crystal	symmetry	system	functional	remark	result
glassy InGaZnO4	-	Ga atom (bonded to 4 O; 3.65 Å from the defect) at an O vacancy holding one H (charge +1; as H on metal; the missing O was bonded to 1 In, 1 Ga and 2 Zn; nearest metals Ga at 1.9 Å, In at 2.3 Å, Zn at 2.6 Å, Zn at 3.1 Å and In at 3.6 Å)	r²SCAN	such values missed their lab check; a learned potential made the glass; includes a lasting rearrangement of the glass	quadrupole coupling C_Q of ⁷¹Ga 13.5 MHz; field-gradient asymmetry η 0.30
perovskite CaTiO3 with 1 Ta for Ti and 1 N for O in 8 formula units	-	lowest arrangement found, stress-free, space group P1, pseudocubic axes a ≤ b ≤ c	PBEsol on r2SCAN+rVV10 geometries	not checked against measurements	mean Born effective charge of N along a -2.16 e; mean Born effective charge of N along b -2.20 e; mean Born effective charge of N along c -7.12 e
the gas-phase dissociative electron attachment e⁻ + BCl2(O2CH) → BCl(O2CH) + Cl⁻	-	-	ωB97M-V//ωB97X-D3(BJ)	not checked against measurements	thermochemical threshold energy at 0 K 0.82 eV
gaseous WSF3⁺	-	cation of: trifluorosulfidotungsten	ωB97M-V//ωB97X-D3(BJ)	-	ground-state spin multiplicity 1
freestanding (001)-oriented ZrO2 thin film 8 cation layers thick, cut from the ferroelectric orthorhombic Pca2_1 phase	-	polar axis c, bare, faces named by its polarization as cut	r2SCAN+rVV10	not checked against measurements; the film left that phase as it relaxed, and what it became depends on the search	spacing between cation layers 7 and 8 (counted from the polarization's positive face) 2.730 Å
amorphous In-Ga-Zn oxide (In:Ga:Zn = 1:4:1)	-	O atom (bonded to 2 Ga and 2 Zn; 2.40 Å from the defect) at an O vacancy holding one H (charge +1; as H on metal; the missing O was bonded to 3 Ga; nearest metals Ga at 1.8 Å, Ga at 2.0 Å, Ga at 2.2 Å, Ga at 3.1 Å and Zn at 3.1 Å)	r²SCAN	not checked against measurements; a learned potential made the glass; without the cell's charged background, about 0.2 eV higher per unit of positive charge; with the core hole its sign may differ	initial-state O 1s binding-energy shift (relative to its element's mean in the defect-free film) 0.65 eV; initial-state O 1s binding-energy shift (relative to the same atom without the defect) 0.36 eV
α-cristobalite SiO2(101) with 4.9 single silanols per nm²	-	etch step (*O)3SiF + HCl(g) + NH3(g) → (*O)2SiClF + *OH + NH3(g) (HCl breaking the Si-O back bond, with NH3 as the proton's relay), 1.63 nm² cell	r2SCAN+rVV10	the saddle covers only a later part of the step	computed gap of the thin slab with its surface states (at the transition state) 6.37 eV
HfF4 adsorbed on Si(100)-(2×1), with one Cl on each dimer atom	-	coverage 0.85 per nm², intact	ωB97M-V//r2SCAN+rVV10	not checked against measurements; at best metastable, as a reacted form is lower in r2SCAN+rVV10	adsorption energy (negative if bound) -0.65 eV
monoclinic HfO2	P21/c	P on Hf's site, net spin 0 μB at charge +1 and 1 μB at charge 0, in a metastable form at charge 0	r²SCAN	one charge is never the lowest (negative U); from an extrapolated curve; such values missed their lab check	relaxation energy (charge 0, from the geometry of charge +1) 1.07 eV; Huang Rhys factor (charge 0, from the geometry of charge +1) 37
ionizing electron–GaH(NH3) collision in the gas phase that yields the GaH cation, a neutral NH3 fragment and 2 free electrons	-	-	B2GP-PLYP-D3(BJ)//ωB97X-D3(BJ)	not checked against measurements	thermochemical threshold energy at 0 K 8.75 eV
OsF4⁻(g) → OsF3(g) + F⁻(g)	-	-	ωB97M-V//ωB97X-D3(BJ)	not checked against measurements	dissociation energy at 0 K 4.96 eV
amorphous SiCN:H dielectric whose H atomic fraction is 39% (represented by Si36N22C28H54)	-	one N2 molecule	transition-state theory on PBE0-D3(BJ) on r2SCAN+rVV10 geometries	not checked against measurements; the glass is a bond-switching model; uncertain by an order of magnitude or more; a real film may be far more permeable; in some cells the top is approximate, as no saddle converged, or a lower path may be missing	log10 of the permeability in mol/(m s Pa) (dilute gas, 25 °C, median over 5 cells) -23.5; log10 of the permeability in mol/(m s Pa) (dilute gas, 200 °C, median over 5 cells) -20.3; log10 of the permeability in mol/(m s Pa) (dilute gas, 400 °C, median over 5 cells) -18.6
cobalt monosilicide	P213, No. 198	Co_Si	RPBE + dilute-defect thermodynamics	not checked against measurements	effective (Arrhenius) formation energy at 300 °C (stoichiometric crystal) 1.14 eV; effective (Arrhenius) formation energy at 300 °C (0.2 at.% excess Co) 0.00 eV; effective (Arrhenius) formation energy at 300 °C (0.2 at.% excess Si) 3.42 eV
Ru(0001) (clean surface)	-	tricarbonyl(1,3-cyclohexadiene)ruthenium adsorbed on a full inhibitor layer of butylphosphonic acid (bound by BuPO3H2 → PC4H10O3* + ½ H2; 5.7 per nm²), 1.57 nm² cell	optB88-vdW//r2SCAN+rVV10	not checked against measurements; the reference layer relaxed to a lower form	molecular adsorption energy (negative if bound) -0.64 eV
the aqueous cleavage of the Ta-O bond of TaO(OH)2-OTaO(OH)2 (a cluster model of Ta2O5) by H2SO4	-	3 further explicit waters, etchant at 1 mol/L, its parts already together, a path on which the metal first binds the new group	ωB97M-V/SMD//B3LYP-D4	this method missed its lab check; includes the metal's uptake of water; the metal may hold too few waters; forms with a further bridge, which can be much lower, were left out	electronic energy of the reactant complex relative to the separated reactants -174.6 kJ/mol; electronic energy of the first transition state relative to the separated reactants (Ta-O forms and H transfer) -165.7 kJ/mol; electronic energy of the first intermediate relative to the separated reactants (with the bond whole and a new group other than water on the metal) -215.9 kJ/mol; electronic energy of the second transition state relative to the separated reactants (H transfer) -169.9 kJ/mol; electronic energy of the second intermediate relative to the separated reactants (with the bond whole and a new group other than water on the metal) -190.1 kJ/mol; electronic energy of the third transition state relative to the separated reactants (H transfer) -161.1 kJ/mol
product complex of the gas-phase reaction Ru(EtCp)(dmpd) + SiH(NH2)3 → RuH(dmpd) + Si(NH2)3(cyclo[C(CH2CH3)CHCHCHCH])	-	singlet; second reactant: a molecular model of a hydride on nitride; surface modeled: silicon nitride; dmpd: 2,4-dimethylpentadienyl	PBE0-D3(BJ)//ωB97X-D3(BJ)	not checked against measurements	enthalpy at 298 K relative to the separated reactants 63.5 kJ/mol
non-crystalline Ga-Zn oxide of metal composition Ga:Zn = 1:1	-	O atom (bonded to 1 Ga and 2 Zn; 3.69 Å from the defect) at an O vacancy holding two H (charge +2; as one H on metal and a hydroxyl; the missing O was bonded to 2 Ga and 1 Zn; nearest metals Ga at 1.7 Å, Ga at 2.1 Å, Zn at 2.2 Å, Zn at 3.3 Å and Zn at 3.5 Å)	r²SCAN	such values missed their lab check; a learned potential made the glass	quadrupole coupling C_Q of ¹⁷O 4.79 MHz; field-gradient asymmetry η 0.26
silyl-transfer reaction Nb(CH3O)5 + SiH4 → Nb(CH3O)4(SiH3) + CH3OH in the gas phase	-	-	ωB97X-D3(BJ)	-	Nb-Si distance (new bond in the first product) 2.61 Å; Nb-Si Mayer bond order (new bond in the first product) 0.94; Hirshfeld charge on the Nb in the first product 0.85 e; H-O distance (new bond in the second product) 0.96 Å; H-O Mayer bond order (new bond in the second product) 0.98
AlN(0001) covered by 3/4 ML OH + 1/4 ML H2O at Al atop sites	-	band of the O-H stretch of hydrogen-bonded OH2 bonded to Al (the 6th highest in wavenumber of 6 such; one mode per cell), 1.0 nm² cell	GGA-PBEsol	not checked against measurements; the slab has an unscreened polarization field	infrared intensity (per cell, field normal to the surface) 2.4 km/mol
tetragonal P4mm BaTiO3(001) ferroelectric capacitor with Al(001) electrodes under short-circuit boundary conditions	-	16 cation planes thick, ending in TiO2 below and BaO above, fcc Al strained to fit the film, abrupt single-domain model, polarized away from the top interface, at the interface that the polarization points away from	r2SCAN+rVV10	not checked against measurements; an electrode reconstructed	distance from the film's outermost cations to the electrode's first plane 2.81 Å; buckling of the electrode's first plane 1.03 Å; Bader charge of the nearer half of the electrode 3.26 e/nm²; mean Bader charge of the film's outermost O -1.58 e; greatest height of the film's O beyond its outermost cations 0.51 Å
gaseous ZnEt2(NHMe2)⁺	-	doublet, cation of: (dimethylamine)diethylzinc	ωB97X-D3(BJ)	-	highest Hirshfeld spin population on one ethyl ligand 0.73; Hirshfeld spin population on the dimethylamine ligand 0.01
cleavage of hydrogen from surface-bound CH3C(CH3)N, with CH3C(CH2)N and H both staying adsorbed, on TaSi2(10-12) terminated by silicon	-	-	r2SCAN+rVV10//rev-vdW-DF2	the same calculation in rev-vdW-DF2 missed its lab check	activation barrier from the adsorbed reactant 1.24 eV
bare W(110)	-	reaction Ti(NMe2)4 → C8H23N4Ti* + H* (by C-H scission; Ti(NMe2)4 = tetrakis(dimethylamido)titanium), 1.13 nm² cell	r2SCAN+rVV10	not checked against measurements	reaction energy (from the separated reactants to the adsorbed products) -4.87 eV
removal of NCO from gaseous Ga(NCO)3 to leave Ga(NCO)2	-	-	r2SCAN-D4//ωB97X-D3(BJ)	not checked against measurements	bond dissociation energy at 0 K 4.01 eV